First-principles data

C14 Laves phase TiFe₂, manganese-on-titanium substitution (Mn_{Ti}), x_Mn = 25%; DFT (PBE) (remark: doubtful); density of states within about 0.4 eV of the Fermi level: 1.053 states/eV per atom; spin polarisation near the Fermi level: -1.33 %; net spin moment of the cell: 14.61 μB; largest spin moment on one atom: 3.270 μB